tetragonal ScHfCu4 [P4/mmm, #123] / DFT-r2SCAN / elastic constant (C11): 161 GPa / elastic constant (C12): 120 GPa / elastic constant (C13): 99.5 GPa / elastic constant (C33): 208 GPa / elastic constant (C44): 59.6 GPa / elastic constant (C66): 110 GPa